| compound | symmetry | functional | bulk modulus [GPa] |
|---|---|---|---|
| Sr4In | Pbcm | r2SCAN meta-GGA | 14 |
| Cd2Ga2Te5 | C2 | r2SCAN+rVV10 | 32 |
| ErMo15C8 | P1 | r2SCAN meta-GGA | 284 |
| CsGa(SeO4)2 | C2/m | r2SCAN+rVV10 | 38 |
| Ir5Si4 | P21/m | r2SCAN meta-GGA | 246 |
| CoPt3 | Cmmm | r2SCAN meta-GGA | 254 |
| Ta2BN | Cmcm | r2SCAN meta-GGA | 327 |
| ordered In0.5Al1.5O3 | R3 | r2SCAN meta-GGA | 226 |
| YTa2O5N | Pnma | r2SCAN meta-GGA | 192 |
| NbRh | P4/mmm | r2SCAN meta-GGA | 237 |
| Cs2KYH6 | P21 | r2SCAN meta-GGA | 18 |
| Au5Ga6Al6Si | Cm | r2SCAN meta-GGA | 102 |
| Fe9Ni8Te4 | P4/m | r2SCAN meta-GGA | 92 |
| Fe4Ni5 | C2/m | r2SCAN meta-GGA | 195 |
| GaAsO4 | I-4 | r2SCAN meta-GGA | 25 |
| Ta3Ru8Al5 | P4/mmm | r2SCAN meta-GGA | 248 |
| Sc4ZrN5 | Immm | r2SCAN+rVV10 | 228 |
| Cu2IrO3 | C2/m | r2SCAN meta-GGA | 168 |
| LiGa2SbSe2 | P63mc | r2SCAN+rVV10 | 45 |
| Sr2Ca3V3O13 | P63/m | r2SCAN+U | 82 |
| NaOH·H2O | P21/c | r2SCAN+rVV10 | 27 |
| La2YMgO5Cl | P21/c | r2SCAN+rVV10 | 96 |
| La4SbO4Cl2 | I4/mmm | r2SCAN+rVV10 | 74 |
| NaSbO3 | R-3c | r2SCAN meta-GGA | 162 |
| GaAlSiS4 | I-4 | r2SCAN meta-GGA | 29 |
| MoTe2O7 | P21/c | r2SCAN meta-GGA | 30 |
| BaAcSiO3N | P21/c | r2SCAN meta-GGA | 104 |
| Ti2HgH | P4/nmm | r2SCAN meta-GGA | 113 |
| TiTa6WP8 | Cmm2 | r2SCAN meta-GGA | 211 |
| Sc5N7 | P4/mmm | r2SCAN meta-GGA | 121 |
| Ca8Ni15SiO24(O2)7(OH) | Pm | r2SCAN+U | 86 |
| BaGeO3 | Cmcm | r2SCAN meta-GGA | 63 |